DFT results

Within HSE06 ΔSCF on r²SCAN+rVV10 geometries, an F atom (bonded to 2 Al of the surface; F-surface Al 1.90 to 1.91 Å) of reacted F2 (split into 2 × F (on Al)) on amorphous Al2O3 with a surface fluorine density of 7.2 nm⁻² (surface coverage 0.90 nm⁻²) (remark: its lab check passed, but had no case like this; one small patch, and a learned potential made the glass; the surface is metastable, as it has a lower form; other products may be lower) is found to have a F 1s BE (vs. E_vac of the adsorbate-free surface, one-point calibration to experiment) of 691.62 eV.
Within PBEsol ΔSCF on r²SCAN+rVV10 geometries, an F atom (bonded to Hf of the surface) of reacted F2 (split into 2 × F (on Hf)) on hydroxylated monoclinic HfO2(001), with 7.6 bridging OH per nm² (coverage 0.95 per nm²) (remark: its lab check passed, but had no case like this; other products may be lower) is found to have a F 1s BE (vs. E_vac of the adsorbate-free surface, one-point calibration to experiment) of 688.63 eV.